{"compound": "hexagonal GaN", "system": "Fe-on-Ga substitution complexed with a F-on-N substitution, charge +1, spin 2, about Cs symmetry, nucleus: F with 3 Ga at 2.09 to 2.14 Å, part of the defect, 2.68 Å from the atom with the most spin", "method": "HSE06", "remark": "in a test radical the isotropic part was over 25% off the all-electron value", "smallest-magnitude principal value of the ¹⁹F hyperfine tensor [MHz]": -22.2, "intermediate-magnitude principal value of the ¹⁹F hyperfine tensor [MHz]": -28.4, "¹⁹F principal hyperfine coupling constant (largest in magnitude) [MHz]": -28.7, "core spin-polarization component of the ¹⁹F isotropic HFCC [MHz]": -0.61}